First-principles data

a free-standing (101) film of 4 cation layers cut from anatase (I41/amd) TiO2, in-plane lattice relaxed, with areas as cut, bare; r²SCAN+rVV10 (remark: not checked against measurements); lower principal in-plane strain from the bulk's lattice (positive if tensile): -1.16 %; higher principal in-plane strain from the bulk's lattice (positive if tensile): 0.29 %; energy gained by relaxing the in-plane lattice: 3.8 meV per cation
PbTe in Fm-3m, (1 0 0) face, bulk cleaved between atomic layers separated by 3.27 Å, 16.3 Å slab with Pb and Te in each outermost layer, after relaxation in the 1×1 in-plane cell; r2SCAN (remark: may be a surface state); depth of the highest filled level below the vacuum level: 4.76 eV
gas-phase dissociation AlMe2(CH2tBu) → AlMe2 + CH2tBu; PBE0-D3(BJ)//ωB97X-D3(BJ) (remark: not checked against measurements); bond dissociation energy at 0 K: 3.21 eV
wurtzite GaN in P63mc, point defect Ag_{Ga}, charge state -2, free-carrier scattering neglected, directionally averaged; HSE06 (partly with r²SCAN force constants) + T-matrix and Boltzmann transport (remark: the same calculation in r2SCAN missed its lab check on dopants that give free carriers; the defect's scattering is probably a little low); lattice thermal conductivity at 300 K (1e17 defects/cm³): 237 W/(m K); lattice thermal conductivity at 300 K (1e18 defects/cm³): 228 W/(m K); lattice thermal conductivity at 300 K (1e19 defects/cm³): 187 W/(m K); lattice thermal conductivity at 300 K (1e20 defects/cm³): 96.0 W/(m K); lattice thermal conductivity at 300 K (1e21 defects/cm³): 35.1 W/(m K)
third transition state in the aqueous cleavage of the Si-N bond of Si(OH)3-NHCH3 (a cluster model of SiCN) by water (helped by H3PO4), 3 further explicit waters, etchant at 1 mol/L, associative path; at this point: Si-N breaks; B3LYP-D4/C-PCM; Si-N distance (bond to the leaving group): 2.765 Å; magnitude of the imaginary frequency: 60 cm-1
non-crystalline In2O3, O atom (bonded to 3 In at 2.04 to 2.06 Å), undefected host, quenched structure no. 3; r2SCAN (remark: such values missed their lab check; a learned potential made the glass); quadrupole coupling C_Q of ¹⁷O: 4.89 MHz; field-gradient asymmetry η: 0.36
vacuum-separated ZrO2 (001) slab containing 8 cation planes and constructed from the non-centrosymmetric orthorhombic structure (space group Pca2_1), polar c axis, 2 O replaced by 2 F apiece on each surface per 27 Å² cell, faces labeled by the as-cut polarization; r²SCAN+rVV10 (remark: not checked against measurements; the film left that phase as it relaxed, and what it became depends on the search); mean cation Bader charge in cation layer 7 (counted from the polarization's positive face): 2.68 e; mean cation Bader charge in cation layer 8 (counted from the polarization's positive face): 2.78 e
gaseous NbCl; PBE0-D3(BJ); Nb-Cl distance (centre to ligand): 2.289 Å; intrinsic atomic orbital charge on the central Nb: 0.40 e; Bader charge on the central Nb: 0.63 e
α-cristobalite SiO2(101) with 4.9 single silanols per nm², C atom (bonded to 3 H and Al; C-Al 1.94 Å) of intact adsorbed AlMe2Cl, coverage 0.61 per nm²; r²SCAN ΔSCF on r²SCAN+rVV10 geometries (remark: not checked against measurements); core-level C 1s binding-energy shift (relative to C bonded to 3 H and Al in gaseous AlMe2Cl): -1.14 eV; initial-state part of the C 1s shift (relative to C bonded to 3 H and Al in gaseous AlMe2Cl): -0.62 eV; final-state (screening) part of the C 1s shift (relative to C bonded to 3 H and Al in gaseous AlMe2Cl): -0.52 eV
gas-phase reaction Zr(CH2tBu)Cl3 → ZrCl3 + CH2tBu; ωB97M(2)//PBE0-D3(BJ) (remark: not checked against measurements); bond dissociation enthalpy at 298 K: 283.5 kJ/mol
gas-phase dissociative electron attachment e⁻ + nBu → C2H5⁻ + C2H4, parent molecule: butyl radical; CCSD(T)//ωB97X-D3(BJ) (remark: not checked against measurements); thermochemical threshold energy at 0 K: 1.13 eV
dissociative ionization of gaseous CuF(NH2) by electron impact to give CuF + NH2⁺ + 2 e⁻; B2GP-PLYP-D3(BJ)//ωB97X-D3(BJ) (remark: not checked against measurements; the double hybrid and the other functionals disagree); thermochemical threshold energy at 0 K: 12.91 eV